Simulation summary

Cu2GaBS4 in I-4, Mg-on-Ga substitution, in the growth regime where the defect forms most readily
functional: r2SCAN with HSE06 band edges
formation energy with Fermi level in mid gap: -0.27 eV

La3ONS2 in C2/m, vacant N site, in the growth regime where the defect forms most readily
functional: r2SCAN with HSE06 band edges
remark: further charges may be stable
formation energy with Fermi level in mid gap: -0.50 eV

InGa3N4 in P3m1, C on N's site, site 1b at 1/3 2/3 0.44, in equilibrium with the phases into which the crystal would decompose
functional: r2SCAN with HSE06 band edges
remark: further charges may be stable
formation energy with Fermi level in mid gap: 3.13 eV

columbite-type ZnV2O6, vacant O site, 8d site (0.08, 0.12, 0.6), growth conditions most favorable to the defect
functional: r2SCAN with HSE06 band edges
remark: further charges may be stable
formation energy with Fermi level in mid gap: 0.10 eV